Calculated properties

Crystal; System; Method; Remark; Initial-state contribution to the oxygen 1s chemical shift from oxygen bonded to nitrogen in Co(CO)3(NO) vapour [eV]
β-Si3N4(0001) slab terminated by 6.0 NH2 and 6.0 NH per square nanometer of surface; "O atom (in C2CoNO3; bonded to N) of the adsorbed product of the step Co(CO)3(NO) → Co(CO)2(NO)* + CO, coverage 0.67 × 10¹⁴ cm⁻²"; r2SCAN ΔSCF on r2SCAN+rVV10 geometries; "not checked against measurements; the product may have lower forms"; -2.20